Task: estimate the HSE06 result for the (11-20) surface of ZnTe (space group P6422) (7.1 Å film).
Answer: ionization potential 5.18 eV
When ZnTe (F-43m) is measured, the ionisation energy is 5.79 eV.

Q: What does r2SCAN+rVV10+SOC give for a nanosheet of monoclinic Ge2SnF8 (space group C2/m) (3-layer)?
A: The ionization potential is 7.37 eV.

Q: What does r2SCAN+D4 give for the (010) surface of AgIn2SbTe2 (space group Cmc21) (11.8 Å film)?
A: The ionization potential is 4.94 eV.

Task: estimate the HISS result for a nanosheet of monoclinic CuNiS4 (space group C2/c) (1L nanosheet) (remark: doubtful: the k-points may have missed a band edge, or a crossing of bands).
Answer: ionization potential 5.70 eV

Task: estimate the rVV10 result for a nanosheet of monoclinic SnZrS4 (space group C2/m) (2-layer).
Answer: ionization potential 6.77 eV

Task: estimate the PBEsol result for the (001) surface plane of orthorhombic Hf2MgO5 (space group Cmcm) (10.4 Å thick film).
Answer: ionization potential 5.42 eV

Q: What does HSE06 give for the (010) surface plane of monoclinic Ti2HfMg3N6 (space group C2/m) (13.8 Å thick film)?
A: The ionization potential is 4.99 eV.

Task: estimate the r2SCAN result for the (11-20) surface of RbKAg2Te2 (space group P-3m1) (11.8 Å film).
Answer: ionization potential 4.51 eV

Task: estimate the HSE06+D3 result for a nanosheet of monoclinic SbSe2 (space group C2/m) (2-layer) (remark: doubtful).
Answer: ionization potential 5.25 eV

Q: What does LDA give for the (010) surface plane of monoclinic HgPdTl2Cl6 (space group C2/m) (10.2 Å thick film)?
A: The ionization potential is 6.41 eV.

Task: estimate the r2SCAN result for a nanosheet of monoclinic PbGe2Br6 (space group C2/m) (1L nanosheet).
Answer: ionization potential 6.81 eV

Task: estimate the HSE06+D3(BJ) result for a nanosheet of orthorhombic WSSe (space group Pnma) (3-layer).
Answer: ionization potential 5.37 eV

Task: estimate the HISS result for the (11-20) surface plane of rhombohedral LaCaAsSe (space group R3m) (6.4 Å thick film).
Answer: ionization potential 3.91 eV

Task: estimate the PBEsol result for the (001) surface plane of tetragonal AgScTe2 (space group P-421m) (13.7 Å thick film).
Answer: ionization potential 5.05 eV

Q: What does LDA give for the (100) surface plane of monoclinic MnCaCsCl6 (space group C2) (6.9 Å thick film)?
A: The ionization potential is 6.89 eV.

Q: What does r2SCAN+D3(BJ)-ATM give for the (100) surface plane of tetragonal In2BaTe4 (space group P4/nbm) (12.7 Å thick film)?
A: The ionization potential is 5.67 eV.

Task: estimate the r2SCAN+D3(BJ)+SOC result for the (11-20) surface plane of trigonal Ca2BaBr6 (space group P-31m) (14.7 Å thick film).
Answer: ionization potential 7.22 eV

Task: estimate the HSE06 result for a nanosheet of Bi2ZnF12.
Answer: ionization potential 12.23 eV

Q: What does HISS give for the (100) surface plane of tetragonal ordered Ga0.8Al0.2Sb (space group I-4m2) (6.5 Å thick film)?
A: The ionization potential is 5.24 eV.

Task: estimate the HSE06 result for the (11-20) surface plane of rhombohedral Sn2Pb3STe4 (space group R3m) (6.7 Å thick film).
Answer: ionization potential 4.69 eV

Q: What does r2SCAN+D3(BJ) give for a nanosheet of triclinic In2AlSe3 (space group P1) (1L nanosheet)?
A: The ionization potential is 6.22 eV.

Task: estimate the optB88-vdW result for the (11-20) surface of delafossite ScAgO2 (space group R-3m) (8.0 Å film).
Answer: ionization potential 5.03 eV

Task: estimate the r2SCAN+D3(BJ) result for a sheet of GaSe (space group C2/m) (2 layers).
Answer: ionization potential 5.73 eV
Experimentally, GaSe (phase not stated) has an ionisation energy of 5.4 eV.

Task: estimate the HSEsol result for the (010) surface plane of orthorhombic CdBe2Se3 (space group Fdd2) (5.8 Å thick film).
Answer: ionization potential 6.23 eV

Q: What does mTASK give for the (100) surface plane of orthorhombic ordered AgCl0.5Br0.5 (space group Fmm2) (11.2 Å thick film)?
A: The ionization potential is 6.04 eV.

Q: What does TASK give for a nanosheet of Sn2Ge2S3Se5 (remark: doubtful)?
A: The ionization potential is 6.50 eV.

Task: estimate the r2SCAN+D3(BJ) result for the (100) surface plane of orthorhombic Ag2CaSiSe4 (space group I222) (3.5 Å thick film).
Answer: ionization potential 5.96 eV

Task: estimate the r2SCAN result for the (100) surface of Cd2SeTe (space group Pmn21) (8.9 Å film).
Answer: ionization potential 5.77 eV

Q: What does WC give for the (010) surface plane of orthorhombic ordered Mg0.5Zn0.5O (space group Pmc21) (16.8 Å thick film)?
A: The ionization potential is 5.05 eV.

Q: What does HISS+SOC give for a sheet of HfZr2S3Se3 (space group R3) (3 layers) (remark: doubtful)?
A: The ionization potential is 6.65 eV.

Q: What does LDA give for a nanosheet of monoclinic CrTe2I (space group C2/m) (2-layer)?
A: The ionization potential is 5.25 eV.

Q: What does HSE06 give for the (110) surface plane of tetragonal HgGeSb2 (space group I-42d) (11.2 Å thick film)?
A: The ionization potential is 4.75 eV.